Task: estimate the HSE06+D3 result for SnNaP (R3m, rhombohedral).
Answer: cell volume per atom 24.2 Å3/atom

Q: What does r²SCAN, of the electrons alone, at long wavelengths give for Tl2C2O4 (P21/c, monoclinic)?
A: The Δn is 0.297 and the refractive index is 2.040.